Simulation summary

formula & space group & system & theory & remark & result \\
\hline
HfMn5O6 & P-6 & - & PET-OMat-S (machine-learned potential) & not the ground state & transverse elastic wave velocity in the polycrystal 2.292 km s⁻¹; Debye characteristic temperature from elastic data 331.8 K \\
SrSc2O4 & Cmcm & K substituting for Sr, 1 in 6 & r2SCAN & - & M$_{tot}$ per cell 1 Bohr magnetons; largest atomic spin magnetic moment 0.391 Bohr magnetons \\
Cu1 K2 Sb1 & #63 & - & SevenNet-l3i5 (machine-learned potential) & - & bulk modulus K 16 GPa \\
BaCuO6I & P312 & S substituting for O, 16.7% S & HSE06 & - & calculated largest spacing between adjacent energy levels near the Fermi level 1.945 eV; calculated E$_{LUMO}$ − E$_{HOMO}$ 1.860 eV; M$_{tot}$ per cell 2 Bohr magnetons; largest atomic spin magnetic moment 0.961 Bohr magnetons \\
(100) Cu1 F1 S1 Sr1 surface & #129 & film 9.7 angstroms in thickness & HSE06 & - & electron affinity 1.9 eV \\
Hg3ZnSe4 & I-42m & (100) surface, 9.0 Å film & PET-MAD-S 1.6 (machine-learned potential) & - & specific surface energy 0.4 J/m2 \\
Pd5 Si1 Sn1 & #123 & substitutional Zn on the Si site (Zn$_{\mathrm{Si}}$), 1 out of 4 & r2SCAN & - & mean density of states in a window of roughly ±0.4 eV centred on E$_F$ 0.252 states/eV per atom \\
Ag1 La8 Rh5 & #82 & substitutional Ir on the Rh site (Ir$_{\mathrm{Rh}}$) (site 2 of 2), 1 out of 10 & MS-B86bl & doubtful: it includes the strain energy of another functional's geometry & energy of substitution 0.0 eV \\
Br2 Ca1 Cl1 Na1 & #63 & substitutional Te on the Br site (Te$_{\mathrm{Br}}$), 1 out of 12 & SCAN0 & doubtful & calculated largest spacing between adjacent energy levels near the Fermi level 3.055 eV \\
(110) Bi2 Ca1 In2 Sn1 surface & #26 & film 8.5 angstroms in thickness & PBEsol & - & average nearest-neighbor distance ⟨d$_{NN}$⟩ 3.068 angstrom; geometric slab thickness excluding atomic radii 8.635 angstrom; smallest interatomic separation 2.997 angstrom \\
(100) Cd1 K2 Si1 Te4 surface & #121 & film 8.5 angstroms in thickness & r2SCAN & - & electron affinity 3.6 eV \\
In5GaSe3S3 & P3m1 & Si substituting for Ga, 1 in 4 & HSE06+D3(BJ) & - & calculated E$_{LUMO}$ − E$_{HOMO}$ 0.000 eV \\
Hg1 Na2 Se2 & #139 & substitutional Pb on the Na site (Pb$_{\mathrm{Na}}$), 1 out of 10 & TASK & - & M$_{tot}$ per cell 0.990 Bohr magnetons; largest atomic spin magnetic moment 0.217 Bohr magnetons \\
Mg3 O8 Sc2 Si1 & #8 & - & PBEsol & - & formation enthalpy -3.1 eV per atom \\
As1 In1 S3 & - & 2D slab & HSE06 & - & electron affinity 4.5 eV \\
Au2 Mo1 Ni1 & #99 & substitutional Cu on the Au site (Cu$_{\mathrm{Au}}$) (next to 8 Au and 4 Mo), 1 out of 16 & PBEsol & doubtful: the cells may differ in a second way, such as a distortion that only some of them made, so their differences needn't come from the stated change & mean density of states in a window of roughly ±0.4 eV centred on E$_F$ 0.665 states/eV per atom \\